DFT results

IrC2 in Immm, orthorhombic, on the lattice of IrB2 / MACE-MPA-0 (machine-learned potential) (remark: doubtful: it relaxed to a cell whose proportions differ from the given one's by over 8%) / Γ-point frequency of the computational cell's topmost phonon branch 1215 cm-1
ZnLuGaSe2STe in P1 / HSE06 hybrid DFT / atomic volume 28 A^3/atom